Calculated properties

With PBEsol on HSE06 geometries, we obtain for a beryllium substitutional on aluminum in AlN (charge 0, spin 1/2, about C3v symmetry, nucleus: Al with 4 N at 1.89 to 1.90 Å, 2.83 Å from the atom with the most spin) (remark: the isotropic part lacks core polarization) a ²⁷Al isotropic hyperfine coupling constant of 7.53 MHz and a ²⁷Al anisotropic hyperfine constant b (A∥ = a + 2b) of 0.47 MHz.

With optB86b-vdW, we obtain for single-layer PtSe2 stacked on polar single-layer CuInP2Se6 (√3×√3 supercell stacked on 1×1 with a 30° rotation, lattice mismatch taken up by the polar layer, whose dipole points towards the PtSe2 on its side with Cu) (remark: not checked against measurements; sensitive to the choice of valence shells) a binding energy between the layers of 22.97 meV Å⁻² and a van der Waals gap (distance between facing atomic planes) of 3.010 Å.

Calculations on SiH2Cl2 on the Co/Si-terminated (100) facet of CoSi after preadsorption of 1.9 Cp rings per nm² (1.56 nm² surface supercell) with rev-vdW-DF2 yield a shortest adsorbate-to-substrate Si–Co bond distance of 2.19 Å, a shortest adsorbate-to-substrate H–Co bond distance of 1.53 Å, a shortest adsorbate-to-substrate Cl–Co bond distance of 2.38 Å, a longest Cl-Si bond length in the adsorbate of 2.30 Å and a longest Si-H bond length in the adsorbate of 1.87 Å.

With HSE06 ΔSCF, we obtain for an O atom (bonded to 1 Al at 1.91 Å, 1 Zn at 2.05 Å and 2 In at 2.17 to 2.28 Å; 2.5 Å from the defect's centre; 0.5 Å into the amorphous InGaZn4O7 from the interface) at interstitial O (charge -2; 0.6 Å into the amorphous Al2O3 from the interface) in a stack of a-Al2O3 on a-InGaZn4O7 (remark: atoms' shifts narrowly missed their lab check; one small model of the interface; includes a wider rearrangement of the stack) an O 1s CLS vs. the same atom with the defect absent of -0.61 eV.

Calculations on Si–O bond cleavage in Si(OSiH3)(OH)2-OH (SiO2 cluster model) by HF with HCl in aqueous solution (3 extra explicit H2O, [preassociated etchant] = 1 M, associative mechanism) with DLPNO-CCSD(T)/CBS//B3LYP-D4 plus ωB97M-V/SMD solvation (remark: this method missed its lab check) yield a ΔG‡ at 25 °C (maximum rise in G from the reactants or any prior minimum) of 64.8 kJ/mol and a per-bond log10 TST rate (rate in s⁻¹) for 1 M preassociated etchant at T = 25 °C of 1.4.

With HSE06 on r2SCAN geometries, we obtain for a Ga atom (bonded to 4 O; 3.55 Å from the defect) at an O vacancy (charge +2; the missing O was bonded to 1 In, 1 Ga and 2 Zn; nearest metals Ga at 1.9 Å, Zn at 2.3 Å, Zn at 2.3 Å, In at 2.8 Å and Zn at 3.4 Å) in non-crystalline In–Ga–Zn oxide with [In]:[Ga]:[Zn] = 1:3:2 (remark: such values missed their lab check; a learned potential made the glass) a ⁷¹Ga quadrupolar coupling constant C_Q of -14.3 MHz.

With r2SCAN+rVV10, we obtain for a gain peak (mostly the antisymmetric deformation of CH3 bonded to N; the higher in wavenumber of 2 such) in the infrared difference spectrum (after less before, reacting groups only, field normal to the surface, 20 cm-1 line width) of the step S-H* + Hf(NMe2)4 → S-Hf(NMe2)3* + HNMe2 on Ge(100)-(2×1) with 0.5 ML SH and 0.5 ML H (one of each on every dimer, SH all on one side of the row) (1.3 nm² supercell) (remark: the product may have lower forms) a harmonic wavenumber of 1486 1/cm.

With r2SCAN+rVV10, we obtain for tetragonal (P42/nmc) HfO2:Tb with Tb at a cation-site fraction of 18.8% and compensating V_O at an O-site fraction of 4.69% (zero pressure, one Hf26Tb6O61 SQS) (remark: this method missed its lab check; the polar phase is strongly distorted; the tetragonal cell is distorted, and is tetragonal only on average; nearer to cubic than to tetragonal) a ΔE vs. Pca2_1 of -31.4 meV per formula unit.